Calculated properties

PBEsol (partly with r²SCAN force constants) + T-matrix and Boltzmann transport gives Al at the Si position in zinc blende Ge0.5Si0.5 (ordered model, charge -1, no free-carrier scattering) (remark: the same calculation in r2SCAN missed its lab check on dopants that give free carriers; the change in the bonds probably reaches beyond the atoms calculated; the real, disordered material conducts heat much less well) a number density of defects degrading the 300 K lattice thermal conductivity by 10% of 2.7e+19 cm⁻³ and a number density of defects degrading the 300 K lattice thermal conductivity by 50% of 4.6e+20 cm⁻³.
a collision-limit estimate on PBE0-D3(BJ) gives the gas-phase reaction CI → C + I (remark: not checked against measurements) an upper-bound log10 k(p→∞) at 200 °C, with k in s⁻¹ of -15.8, an upper-bound log10 k(p→∞) at 300 °C, with k in s⁻¹ of -10.4 and an upper-bound log10 k(p→∞) at 400 °C, with k in s⁻¹ of -6.6.